First-principles data

1. AlSiTe in C2/m: r2SCAN+rVV10 unit-cell parameter a 6.915 angstrom, lattice parameter b 3.995 angstrom, cell parameter along the c axis 12.02 angstrom, density 3.724 g/cc, mean distance to the closest neighbouring atom 2.498 angstrom, mean nearest-neighbour (NN) distance of tellurium for a coordination number of 3 2.645 angstrom